Calculated properties

PBEsol predicts that CsAgC2 (P4/mmm) has an elastic constant C33 of 254.5 GPa, an elastic constant C44 of 1.17 GPa and a Poisson's ratio (Hill average) of 0.302.

PBEsol predicts that Ti3TaMoAl (I4/mmm) has a bulk modulus of 146 GPa.

HSE06 gives HfRuCuSi2 (I-4m2) (+2.25% biaxial strain in the (001) plane) a theoretical band gap of 0.00 eV.

PBEsol predicts that TaMoCuPt (Pmmm) has a formation energy of -0.19 eV/atom.